{"compound": "CuMgSb", "space_group": "P6₃mc, hexagonal", "system": "(101̄0)-oriented surface, film thickness 7.5 Å", "method": "r2SCAN", "surface energy γ [J/m2]": 0.94}
{"compound": "AlCuMnPt", "space_group": "F4̄3m, cubic", "system": "(110)-oriented surface, film thickness 8.5 Å", "method": "vdW-DF-cx", "remark": "doubtful: it includes the strain energy of another functional's geometry", "surface energy γ [J/m2]": 1.93}
{"compound": "Au₂Nb₂Rh", "space_group": "Immm, orthorhombic", "system": "(001)-oriented surface, film thickness 14.3 Å", "method": "HISS+SOC", "remark": "doubtful: it includes the strain energy of another functional's geometry", "surface energy γ [J/m2]": 1.93}
{"compound": "HgSe₂TeZn₂", "space_group": "P3m1, trigonal", "system": "(112̄0)-oriented surface, film thickness 8.4 Å", "method": "Stillinger-Weber (force field)", "surface energy γ [J/m2]": 0.69}
{"compound": "NNi₂Ti₆", "space_group": "C2/m, monoclinic", "system": "(100)-oriented surface, film thickness 15.1 Å", "method": "r2SCAN", "surface energy γ [J/m2]": 2.58}
{"compound": "Al₂InNi₃", "space_group": "P4/mmm, tetragonal", "system": "(101)-oriented surface, film thickness 11.1 Å", "method": "MACE-MPA-0 (machine-learned potential)", "surface energy γ [J/m2]": 1.64}
{"compound": "TiNb3CN3", "space_group": "R3m", "system": "(11-20) surface, 7.7 Å film", "method": "MS0", "remark": "doubtful: it includes the strain energy of another functional's geometry", "surface energy γ [J/m2]": 2.51}
{"compound": "PdGaF6", "space_group": "P-1", "system": "(010) surface, 3.7 Å film", "method": "r2SCAN", "surface energy γ [J/m2]": 0.54}
{"compound": "AlPd₂", "space_group": "I4/mmm, tetragonal", "system": "(100)-oriented surface, film thickness 13.2 Å", "method": "r2SCAN+rVV10", "surface energy γ [J/m2]": 2.27}
{"compound": "plutonium dodecaboride (PuB₁₂)", "space_group": "Fm3̄m, cubic", "system": "(001)-oriented surface, film thickness 11.1 Å", "method": "PET-OMat-S (machine-learned potential)", "surface energy γ [J/m2]": 3.35}
{"compound": "SnTi₅", "space_group": "Cmmm, orthorhombic", "system": "(100)-oriented surface, film thickness 4.0 Å", "method": "HSE06", "remark": "doubtful: it includes the strain energy of another functional's geometry", "surface energy γ [J/m2]": 1.76}
{"compound": "AgAuCa₆", "space_group": "I4/mmm, tetragonal", "system": "(100)-oriented surface, film thickness 13.0 Å", "method": "PBEsol", "surface energy γ [J/m2]": 0.58}
{"compound": "Pt₃Ti₂", "space_group": "Cmcm, orthorhombic", "system": "(001)-oriented surface, film thickness 6.9 Å", "method": "HSE06", "remark": "doubtful: it includes the strain energy of another functional's geometry", "surface energy γ [J/m2]": 1.70}
{"compound": "L12 NbRh₃", "system": "(111)-oriented surface, film thickness 11.1 Å", "method": "PBEsol", "surface energy γ [J/m2]": 2.69}
{"compound": "Ge₃Nb₄Ti", "space_group": "I4/mcm, tetragonal", "system": "(101)-oriented surface, film thickness 6.7 Å", "method": "PBEsol", "surface energy γ [J/m2]": 2.14}
{"compound": "NY₅", "space_group": "R3̄m, rhombohedral", "system": "(112̄0)-oriented surface, film thickness 6.9 Å", "method": "r2SCAN", "surface energy γ [J/m2]": 1.20}